| Crystal | Space group | System | Theory | Remark | Result |
|---|---|---|---|---|---|
| 4H-silicon carbide | - | (Ge_{Si}–Mg_{Si}) defect complex, on the hexagonal site of Si and the quasi-cubic site of Si, net spin 3 μB at charge +1 and 2 μB at charge 0 | HISS | the pair isn't bound at some charges; such barriers missed their lab check, and real ones can be far lower | classical hole capture barrier at charge 0 from the configuration coordinate diagram 0.02 eV; Marcus barrier height for hole trapping at the defect with charge 0 0.01 eV |
| m-hafnium oxide | - | (W_{Hf}–Hᵢ) defect complex, net spin 1 μB at charge -2 and 0 μB at charge -3 | HSE06 | such barriers missed their lab check, and real ones can be far lower | classical e⁻ capture barrier (CCD curve crossing, q_initial = -2) 0.04 eV; ΔEb for e⁻ capture (Marcus), initial charge state -2 0.04 eV |
| cubic yttrium oxide | Ia3̄, cubic | Oᵢ center, net spin 1 μB at charge -1 and 0 μB at charge -2 | DD-r²SCAN | one charge is never the lowest (negative U); the host also self-traps holes; from an extrapolated curve; such barriers missed their lab check, and real ones can be far lower | classical hole capture barrier at charge -2 from the configuration coordinate diagram 0.23 eV |
| beta-silicon nitride | - | Tc_{Si} center, net spin 0 μB at charge -1 and 1 μB at charge -2 | DD-r²SCAN | a lower electronic state was found; the carrier changes its orbital on the way; from an extrapolated curve; such barriers missed their lab check, and real ones can be far lower | classical e⁻ capture barrier (CCD curve crossing, q_initial = -1) 0.23 eV |